Ti3O [R-3c]; PBEsol+DMFT; largest screened d-shell local moment in the paramagnetic phase 0.128 μB; largest instantaneous d-shell moment m_inst 1.623 μB; effective mass enhancement 1.246
O7Sc2V2 [C2/m, no. 12]; PBEsol+DMFT; largest screened d-shell local moment in the paramagnetic phase 0.816 μB; largest instantaneous d-shell moment m_inst 1.607 μB; effective mass enhancement 2.591
Cr3N [P6322, no. 182]; PBEsol+DMFT; largest screened d-shell local moment in the paramagnetic phase 0.345 μB; largest instantaneous d-shell moment m_inst 2.061 μB; effective mass enhancement 1.479
Br6Li2Mo [R-3, no. 148]; PBEsol+DMFT; largest screened d-shell local moment in the paramagnetic phase 1.932 μB; largest instantaneous d-shell moment m_inst 2.374 μB; effective mass enhancement 3.190
FeIr3 [P4/mmm, no. 123], biaxial ε∥ = +0.75%, (001) plane; PBEsol+DMFT; largest screened d-shell local moment in the paramagnetic phase 0.857 μB; largest instantaneous d-shell moment m_inst 2.060 μB; effective mass enhancement 1.430
Al2Co3Ge2 [Immm, no. 71], fixed Co3Ga2Ge2 cell; PBEsol+DMFT; largest screened d-shell local moment in the paramagnetic phase 0.207 μB; largest instantaneous d-shell moment m_inst 1.351 μB; effective mass enhancement 1.343
CoIn4 [Pm-3m, no. 221]; PBEsol+DMFT; largest screened d-shell local moment in the paramagnetic phase 0.141 μB; largest instantaneous d-shell moment m_inst 1.347 μB; effective mass enhancement 1.210
AlNi2W [P4/mmm, no. 123]; PBEsol+DMFT; largest screened d-shell local moment in the paramagnetic phase 0.078 μB; largest instantaneous d-shell moment m_inst 0.995 μB; effective mass enhancement 1.183
Pd7Zn [Fm-3m, no. 225]; PBEsol+DMFT; largest screened d-shell local moment in the paramagnetic phase 0.090 μB; largest instantaneous d-shell moment m_inst 0.681 μB; effective mass enhancement 1.178
Sc3Ti2GaCo6 [Immm]; PBEsol+DMFT; largest screened d-shell local moment in the paramagnetic phase 0.305 μB; largest instantaneous d-shell moment m_inst 1.606 μB; effective mass enhancement 1.575
rhombohedral moly disulfide; PBEsol+DMFT; largest screened d-shell local moment in the paramagnetic phase 0.069 μB; largest instantaneous d-shell moment m_inst 1.728 μB
F6NiZr [Fm-3m, no. 225], biaxial ε∥ = -0.75%, (001) plane; PBEsol+DMFT; largest screened d-shell local moment in the paramagnetic phase 1.929 μB; largest instantaneous d-shell moment m_inst 1.948 μB
Al3Ca3Co2CuSr3 [Cm, no. 8]; PBEsol+DMFT; largest screened d-shell local moment in the paramagnetic phase 0.192 μB; largest instantaneous d-shell moment m_inst 1.362 μB; effective mass enhancement 1.133
HfN2STi [I4mm, no. 107], biaxial ε∥ = -0.5%, (001) plane; PBEsol+DMFT; largest screened d-shell local moment in the paramagnetic phase 0.000 μB; largest instantaneous d-shell moment m_inst 1.328 μB
CrO4Pb2 [I4/mmm, no. 139], fixed Ba2CrO4 cell; PBEsol+DMFT; largest screened d-shell local moment in the paramagnetic phase 1.946 μB; largest instantaneous d-shell moment m_inst 2.365 μB; effective mass enhancement 3.565
CoFeMnSn [Pmmm, no. 47], fixed MnCoRuSn cell; PBEsol+DMFT; largest screened d-shell local moment in the paramagnetic phase 3.521 μB; largest instantaneous d-shell moment m_inst 3.682 μB